{"compound": "MnGaO₃", "space_group": "P6₃/mmc, #194", "system": "in the unit cell of NiGaO₃", "method": "DFT (PBEsol)", "remark": "without LO-TO splitting", "highest zone-center phonon [cm⁻¹]": 724}